Simulation summary

silver(I) sulfate (Ag<sub>2</sub>SO<sub>4</sub>) (No. 121) / r²SCAN shifted to the HSE06 gap / onset of direct absorption at 1 per μm: 4.11 eV / calculated onset above band gap: 1.49 eV / onset of direct absorption at 10 per μm: 5.86 eV / direct absorption at 589 nm: 0.00 per μm / efficiency of an ideal solar cell 0.5 μm thick by direct absorption: 0.0 %
ScK<sub>2</sub>IO<sub>6</sub> (No. 166) / r²SCAN shifted to the HSE06 gap / onset of direct absorption at 1 per μm: 4.56 eV / calculated onset above band gap: 0.66 eV / onset of direct absorption at 10 per μm: 4.93 eV / direct absorption at 589 nm: 0.00 per μm / efficiency of an ideal solar cell 0.5 μm thick by direct absorption: 0.0 %
KTlSiF6 (P312) / r²SCAN shifted to the HSE06 gap / onset of direct absorption at 1 per μm: 6.76 eV / calculated onset above band gap: 0.02 eV / onset of direct absorption at 10 per μm: 7.21 eV / direct absorption at 589 nm: 0.00 per μm / efficiency of an ideal solar cell 0.5 μm thick by direct absorption: 0.0 %
UK<sub>2</sub>RbCl<sub>6</sub> (No. 146) / r²SCAN+U shifted to the HSE06 gap / onset of direct absorption at 1 per μm: 3.19 eV / calculated onset above band gap: 0.13 eV / onset of direct absorption at 10 per μm: 3.49 eV / direct absorption at 589 nm: 0.00 per μm / efficiency of an ideal solar cell 0.5 μm thick by direct absorption: 1.7 %
CrGaNiO<sub>4</sub> (No. 74) / r²SCAN+U shifted to the HSE06 gap / onset of direct absorption at 1 per μm: 4.61 eV / calculated onset above band gap: 0.68 eV / onset of direct absorption at 10 per μm: 5.31 eV / direct absorption at 589 nm: 0.00 per μm / efficiency of an ideal solar cell 0.5 μm thick by direct absorption: 0.0 %
C<sub>7</sub>H<sub>11</sub>NO<sub>5</sub> (No. 2) / r²SCAN+rVV10 shifted to the HSE06 gap / onset of direct absorption at 1 per μm: 3.84 eV / calculated onset above band gap: 0.06 eV / onset of direct absorption at 10 per μm: 4.19 eV / direct absorption at 589 nm: 0.00 per μm / efficiency of an ideal solar cell 0.5 μm thick by direct absorption: 0.2 %
Na2MnTiF8 (Cmmm) / r²SCAN+U shifted to the HSE06 gap / onset of direct absorption at 1 per μm: 2.88 eV / calculated onset above band gap: 0.01 eV / onset of direct absorption at 10 per μm: 2.91 eV / direct absorption at 589 nm: 0.00 per μm / efficiency of an ideal solar cell 0.5 μm thick by direct absorption: 4.3 %
BiGaSeO6 (P-31c) / r²SCAN shifted to the HSE06 gap with spin–orbit coupling / onset of direct absorption at 1 per μm: 3.07 eV / calculated onset above band gap: 0.25 eV / onset of direct absorption at 10 per μm: 3.47 eV / direct absorption at 589 nm: 0.00 per μm / efficiency of an ideal solar cell 0.5 μm thick by direct absorption: 3.3 %
K4HI2Cl (P2/m) / r²SCAN+rVV10 shifted to the HSE06 gap / onset of direct absorption at 1 per μm: 4.91 eV / calculated onset above band gap: 0.10 eV / onset of direct absorption at 10 per μm: 5.14 eV / direct absorption at 589 nm: 0.00 per μm / efficiency of an ideal solar cell 0.5 μm thick by direct absorption: 0.0 %
RbTlCaBr4 (I4mm) / r²SCAN shifted to the HSE06 gap with spin–orbit coupling / onset of direct absorption at 1 per μm: 4.58 eV / calculated onset above band gap: 0.02 eV / onset of direct absorption at 10 per μm: 4.63 eV / direct absorption at 589 nm: 0.00 per μm / efficiency of an ideal solar cell 0.5 μm thick by direct absorption: 0.0 %
KSc<sub>3</sub>Cr<sub>2</sub>O<sub>14</sub>H<sub>6</sub> (No. 166) / r²SCAN shifted to the HSE06 gap / onset of direct absorption at 1 per μm: 4.23 eV / calculated onset above band gap: 0.02 eV / onset of direct absorption at 10 per μm: 4.28 eV / direct absorption at 589 nm: 0.00 per μm / efficiency of an ideal solar cell 0.5 μm thick by direct absorption: 0.0 %
Na<sub>5</sub>H<sub>7</sub>S<sub>4</sub>O<sub>18</sub> (No. 2) / r²SCAN shifted to the HSE06 gap / onset of direct absorption at 1 per μm: 8.62 eV / calculated onset above band gap: 1.23 eV / onset of direct absorption at 10 per μm: 9.51 eV / direct absorption at 589 nm: 0.00 per μm / efficiency of an ideal solar cell 0.5 μm thick by direct absorption: 0.0 %
Hg2BrCl (I4mm) / r²SCAN+rVV10 shifted to the HSE06 gap / onset of direct absorption at 1 per μm: 3.74 eV / calculated onset above band gap: 0.75 eV / onset of direct absorption at 10 per μm: 3.75 eV / direct absorption at 589 nm: 0.00 per μm / efficiency of an ideal solar cell 0.5 μm thick by direct absorption: 0.3 %
MnMg<sub>3</sub>I<sub>8</sub> (No. 166) / r²SCAN+U+rVV10 shifted to the HSE06 gap / onset of direct absorption at 1 per μm: 4.21 eV / calculated onset above band gap: 0.43 eV / onset of direct absorption at 10 per μm: 4.98 eV / direct absorption at 589 nm: 0.00 per μm / efficiency of an ideal solar cell 0.5 μm thick by direct absorption: 0.0 %
CoSnF4 (C2) / r²SCAN+U shifted to the HSE06 gap / onset of direct absorption at 1 per μm: 4.33 eV / calculated onset above band gap: 0.14 eV / onset of direct absorption at 10 per μm: 4.42 eV / direct absorption at 589 nm: 0.00 per μm / efficiency of an ideal solar cell 0.5 μm thick by direct absorption: 0.0 %
CaTl<sub>2</sub>Br<sub>4</sub> (No. 55) / r²SCAN+rVV10 shifted to the HSE06 gap / onset of direct absorption at 1 per μm: 3.77 eV / calculated onset above band gap: 0.05 eV / onset of direct absorption at 10 per μm: 4.56 eV / direct absorption at 589 nm: 0.00 per μm / efficiency of an ideal solar cell 0.5 μm thick by direct absorption: 0.3 %
ScCsSiS<sub>4</sub> (No. 11) / r²SCAN+rVV10 shifted to the HSE06 gap / onset of direct absorption at 1 per μm: 3.20 eV / calculated onset above band gap: 0.19 eV / onset of direct absorption at 10 per μm: 3.99 eV / direct absorption at 589 nm: 0.00 per μm / efficiency of an ideal solar cell 0.5 μm thick by direct absorption: 2.4 %
Na<sub>2</sub>CsBO<sub>3</sub> (No. 59) / r²SCAN shifted to the HSE06 gap / onset of direct absorption at 1 per μm: 6.15 eV / calculated onset above band gap: 0.95 eV / onset of direct absorption at 10 per μm: 7.18 eV / direct absorption at 589 nm: 0.00 per μm / efficiency of an ideal solar cell 0.5 μm thick by direct absorption: 0.0 %
C<sub>7</sub>H<sub>8</sub>BrNO<sub>2</sub> (No. 14) / r²SCAN+rVV10 shifted to the HSE06 gap / onset of direct absorption at 1 per μm: 4.19 eV / calculated onset above band gap: 0.30 eV / onset of direct absorption at 10 per μm: 4.40 eV / direct absorption at 589 nm: 0.00 per μm / efficiency of an ideal solar cell 0.5 μm thick by direct absorption: 0.0 %
AuLi<sub>2</sub>NaO<sub>2</sub> (No. 58) / r²SCAN shifted to the HSE06 gap with spin–orbit coupling / onset of direct absorption at 1 per μm: 3.85 eV / calculated onset above band gap: 0.36 eV / onset of direct absorption at 10 per μm: 4.02 eV / direct absorption at 589 nm: 0.00 per μm / efficiency of an ideal solar cell 0.5 μm thick by direct absorption: 0.2 %
TiBaLiF<sub>6</sub> (No. 15) / r²SCAN+U shifted to the HSE06 gap / onset of direct absorption at 1 per μm: 8.06 eV / calculated onset above band gap: 4.71 eV / onset of direct absorption at 10 per μm: 8.29 eV / direct absorption at 589 nm: 0.00 per μm / efficiency of an ideal solar cell 0.5 μm thick by direct absorption: 0.1 %
Er(NO$_3$)$_3$ (P2$_1$/c) / r²SCAN+rVV10 shifted to the HSE06 gap (remark: 4f levels left out) / onset of direct absorption at 1 per μm: 5.52 eV / calculated onset above band gap: 0.17 eV / onset of direct absorption at 10 per μm: 6.15 eV / direct absorption at 589 nm: 0.00 per μm / efficiency of an ideal solar cell 0.5 μm thick by direct absorption: 0.0 %
EuI2 (Pnma) / r²SCAN+rVV10 shifted to the HSE06 gap / onset of direct absorption at 1 per μm: 3.40 eV / calculated onset above band gap: 0.14 eV / onset of direct absorption at 10 per μm: 3.55 eV / direct absorption at 589 nm: 0.00 per μm / efficiency of an ideal solar cell 0.5 μm thick by direct absorption: 1.8 %
Ca7H12Br2 (P-6) / r²SCAN shifted to the HSE06 gap / onset of direct absorption at 1 per μm: 4.92 eV / calculated onset above band gap: 0.26 eV / onset of direct absorption at 10 per μm: 5.11 eV / direct absorption at 589 nm: 0.00 per μm / efficiency of an ideal solar cell 0.5 μm thick by direct absorption: 0.0 %
C<sub>3</sub>H<sub>8</sub>N<sub>2</sub>S<sub>2</sub> (No. 14) / r²SCAN+rVV10 shifted to the HSE06 gap / onset of direct absorption at 1 per μm: 4.17 eV / calculated onset above band gap: 0.34 eV / onset of direct absorption at 10 per μm: 4.38 eV / direct absorption at 589 nm: 0.00 per μm / efficiency of an ideal solar cell 0.5 μm thick by direct absorption: 0.0 %
MoSc<sub>2</sub>K<sub>3</sub>O<sub>6</sub> (No. 12) / r²SCAN+U shifted to the HSE06 gap / onset of direct absorption at 1 per μm: 3.23 eV / calculated onset above band gap: 0.30 eV / onset of direct absorption at 10 per μm: 3.99 eV / direct absorption at 589 nm: 0.00 per μm / efficiency of an ideal solar cell 0.5 μm thick by direct absorption: 2.0 %
RbTl4I5 (Immm) / r²SCAN+rVV10 shifted to the HSE06 gap / onset of direct absorption at 1 per μm: 3.07 eV / calculated onset above band gap: 0.06 eV / onset of direct absorption at 10 per μm: 3.68 eV / direct absorption at 589 nm: 0.00 per μm / efficiency of an ideal solar cell 0.5 μm thick by direct absorption: 3.7 %
SrAl<sub>2</sub>Cm<sub>2</sub>O<sub>7</sub> (No. 139) / r²SCAN shifted to the HSE06 gap / onset of direct absorption at 1 per μm: 4.99 eV / calculated onset above band gap: 0.25 eV / onset of direct absorption at 10 per μm: 5.60 eV / direct absorption at 589 nm: 0.00 per μm / efficiency of an ideal solar cell 0.5 μm thick by direct absorption: 0.0 %
K3Ti(O2)2F3 (Cmcm) / r²SCAN shifted to the HSE06 gap / onset of direct absorption at 1 per μm: 4.68 eV / calculated onset above band gap: 0.08 eV / onset of direct absorption at 10 per μm: 4.82 eV / direct absorption at 589 nm: 0.00 per μm / efficiency of an ideal solar cell 0.5 μm thick by direct absorption: 0.0 %
C<sub>9</sub>H<sub>10</sub>BrNO<sub>4</sub>S (No. 2) / r²SCAN+rVV10 shifted to the HSE06 gap / onset of direct absorption at 1 per μm: 4.81 eV / calculated onset above band gap: 0.08 eV / onset of direct absorption at 10 per μm: 4.86 eV / direct absorption at 589 nm: 0.00 per μm / efficiency of an ideal solar cell 0.5 μm thick by direct absorption: 0.0 %
LiK<sub>2</sub>CsBr<sub>4</sub> (No. 63) / r²SCAN+rVV10 shifted to the HSE06 gap / onset of direct absorption at 1 per μm: 5.66 eV / calculated onset above band gap: 0.07 eV / onset of direct absorption at 10 per μm: 6.45 eV / direct absorption at 589 nm: 0.00 per μm / efficiency of an ideal solar cell 0.5 μm thick by direct absorption: 0.0 %
GaAgBa<sub>2</sub>S<sub>4</sub> (No. 14) / r²SCAN+rVV10 shifted to the HSE06 gap / onset of direct absorption at 1 per μm: 3.14 eV / calculated onset above band gap: 0.17 eV / onset of direct absorption at 10 per μm: 3.70 eV / direct absorption at 589 nm: 0.00 per μm / efficiency of an ideal solar cell 0.5 μm thick by direct absorption: 3.3 %